the gas-phase dissociation TeH(SMe)⁺ → TeH + SMe⁺ was studied in ωB97M-V//ωB97X-D3(BJ) (remark: not checked against measurements), where its dissociation energy at 0 K equals 3.11 eV.

Within r2SCAN+rVV10, HfO2 with the tetragonal P42/nmc structure (polar-phase (001) in-plane lattice, ε_∥ = -3%, this phase in its lowest-energy epitaxial orientation) (remark: not checked against measurements) is found to have a shortest pseudocubic lattice parameter of 4.868 Å, a pseudocubic lattice parameter b_pc, with a_pc ≤ b_pc ≤ c_pc of 5.074 Å and a pseudocubic long-axis length of 5.224 Å.

the reaction of [Ni(H2O)6]²⁺ with C2H2N3⁻ in water to give [Ni(C2H2N3)(H2O)5]⁺ and H2O (ligand, in any protonation state: 1,2,3-triazole) was studied in ωB97M-V/SMD//B3LYP-D4 with no outer waters (remark: this method missed its lab check; the method's mean absolute error on like measurements is 8.1 log units), where its lg K for complex formation at 25 °C equals 10.5 and its standard-state reaction Gibbs free energy (25 °C) equals -59.8 kJ mol⁻¹.

B on Si's site next to Zn on Si's site in diamond cubic Si (Fd-3m) (in its lowest form at each charge) was studied in DD-r2SCAN (remark: the pair may not be bound), where its (-/2-) charge transition level above the VBM equals 0.75 eV, its linear pressure coefficient of ε(-1/-2) − E_VBM equals -32 meV/GPa and its shift per unit pressure of the (-1/-2) trap depth measured from the conduction band edge, E_C − E_T equals 15 meV/GPa.

Within LDA, perovskite BaTiO3 with 3 Ca for Ba in 8 formula units (one quasi-random cell, stress-free) (remark: not checked against measurements; the perovskite cell's tilts and polarity may come from its cation order) is found to have an E_form from 0.625 perovskite-type BaTiO3 and 0.375 perovskite-type CaTiO3 of 156.3 meV per formula unit.

Within r2SCAN + transition-state theory with r2SCAN vibrations, nickel monosilicide (NiSi) (Pnma) (0.2 at% Ni above stoichiometry) (remark: this method missed its lab check on diffusion in compounds; a lower path may exist) is found to have an E_a(D_f.u., ∥ c, 300 °C) for net transport of whole formula units, non-tracer of 2.49 eV, a common logarithm of the c-axis net-transport diffusivity (not the tracer value) of whole formula units in cm²/s at 100 °C of -33.7, a common logarithm of the c-axis net-transport diffusivity (not the tracer value) of whole formula units in cm²/s at 300 °C of -22.2, a common logarithm of the c-axis net-transport diffusivity (not the tracer value) of whole formula units in cm²/s at 400 °C of -18.9, a pre-exponential factor of the net-transport (non-tracer) diffusion coefficient of whole formula units along the c axis of 0.5 cm²/s and a ΔV* of the net-transport diffusivity of whole formula units (not tracer), along c of 0.44 atomic volumes.

Within HSE06 on r2SCAN+rVV10 geometries, a free-standing (001) slab of monoclinic (P21/c) Hf0.5Zr0.5O2 with 6 cation layers (1 HCl adsorbed on each side of the slab per 27 Å² cell, alternating Hf and Zr cation planes) (remark: this method missed its lab check; sensitive to the arrangement of H; the k-mesh can miss a band edge) is found to have an ionisation potential from the bulk valence band maximum at the higher-vacuum-level face of 8.87 eV and an IE from the bulk valence band edge (lower-E_vac face) of 8.18 eV.

Ru substituting for Al at the Σ5 (310)[001] symmetric tilt grain boundary in CsCl-type RuAl (1.18 solute atoms per nm²) was studied in RPBE (remark: not checked against measurements), where its segregation energy at the most favourable site relative to the corresponding bulk RuAl site, negative if bound equals -0.65 eV.

Within r2SCAN+rVV10, the reaction WCl4* → WCl3* + Cl* (further dissociation; following WCl5 → WCl4* + Cl*; the grafted W is bonded to four Mo of the surface) on clean Mo(110) (surface cell area 1.12 nm²) is found to have a TS bond length of the W–Cl bond that is cleaved of 3.10 Å and a lower bound on ν‡ (imaginary mode, absolute value) of 24 cm-1.

Nb_Mo–V_S complex in free-standing monolayer 2H-MoS2 was studied in r2SCAN+rVV10 (remark: not checked against measurements), where its E_bind for neutral defects (positive = bound) equals 0.19 eV.

Within optB88-vdW//rev-vdW-DF2, the reaction Cu(cyclo[CH2CH2CHCHCH2CHCHCH])(hfac)* → Cu(hfac)* + cyclo[CH2CH2CHCHCH2CHCHCH]* on Cu(111) (hfac: hexafluoroacetylacetonate) (remark: this method puts whole depositions too far uphill) is found to have an energy change of the surface reaction, each species adsorbed on its own of 0.22 eV.

Within one-shot HSE06 on r2SCAN+rVV10 orbitals and geometries, a free-standing β-Ga2O3 (100) slab (C2/m phase) with 6 cation layers (planes indexed in a 12.2 × 3.0 × 5.8 Å lattice, (2×1) surface mesh, loading of 4 HF/35 Å² on each face) (remark: not checked against measurements) is found to have a surface energy γ (mean of both faces, relative to the crystal and free HF at 0 K) of -0.72 J/m^2, an energy relative to the bulk β (C2/m) phase and free HF at 0 K of -133.0 meV per cation and an average adsorption energy E_ads per HF molecule, referenced to the clean slab (negative if favourable) of -0.696 eV.

Within ωB97M-V/SMD//B3LYP-D4, H2PO4⁻-mediated Si–N bond breaking in the Si(NH2)3-N(SiH3)2 cluster model of silicon nitride in water (3 additional explicit H₂O, etchant at 1 mol L⁻¹, associative reaction path) (remark: this method missed its lab check; probably overstates the barrier, as another protonated group would leave first; ωB97M-V's Si-N barriers are far below those from measured etch rates) is found to have a gas-phase electronic contribution to the activation free energy at 25 °C of 2.4 kJ mol⁻¹, a ΔΔG‡_solv (continuum model, 25 °C) of 74.3 kJ mol⁻¹, a zero-point energy contribution to the Gibbs free energy of activation at 25 °C of -23.0 kJ mol⁻¹, a finite-temperature enthalpy correction to the Gibbs free energy barrier (without ZPVE) at 25 °C of 2.4 kJ mol⁻¹ and an activation entropy term −TΔS‡ at 25 °C of -4.4 kJ mol⁻¹.

neutral loss of NH3 on electron ionization of gaseous ScCl3(NH3) (products: ScCl3⁺ + NH3 + 2 e⁻) was studied in B2GP-PLYP-D3(BJ)//ωB97X-D3(BJ) (remark: not checked against measurements), where its thermodynamic threshold (T = 0 K) equals 12.57 eV.

gaseous NiCl2(NH3) (name: amminedichloronickel) was studied in CCSD(T)//ωB97X-D3(BJ) (remark: not checked against measurements), where its vertical ionization energy equals 10.21 eV, its electron affinity (vertical) equals 1.97 eV, its electron affinity (adiabatic) equals 2.04 eV and its vertical detachment energy of the anion equals 2.22 eV.

SiMe3(NHSiMe3) adsorbed on α-cristobalite SiO2(101) with 4.9 Si-CH3 per nm² (molecularly adsorbed at 0.61 per nm²) was studied in r2SCAN+rVV10, where its minimum nonbonded H(ads)···H(surf) distance equals 2.19 Å.